DFT results

Task: estimate the an index that was given by hand result for cubic PMW (gap: HSE06, wavelength: 450, height: 90) (remark: with an index that was given by hand).
Answer: smallest distance between the centers of two waveguides for 450 nm light 463 nm and n$_{max}$ at 450 nm 2.75

Q: What does MPB, on r2SCAN with the gap of HSE06 give for Ba1 In1 O4 Y1 [Pca2$_1$]?
A: The smallest distance between the centers of two waveguides for 450 nm light is 823 nm.

Task: estimate the MPB, on r2SCAN with the gap of HSE06 result for BiInTa2O8 [P-1].
Answer: smallest distance between the centers of two waveguides for 450 nm light 596 nm

Q: What does MPB, on r2SCAN give for CsPaO3 [Pm-3m] (gap: own, wavelength: 450, height: 90)?
A: The smallest distance between the centers of two waveguides for 450 nm light is 615 nm.

Q: What does MPB, on r2SCAN with the gap of HSE06 give for Al7 In1 N8 [Cm]?
A: The smallest distance between the centers of two waveguides for 450 nm light is 724 nm.

Q: What does MPB, on r2SCAN with the gap of HSE06 give for Sr3ZnTa2O9 [P-3m1]?
A: The smallest distance between the centers of two waveguides for 450 nm light is 791 nm.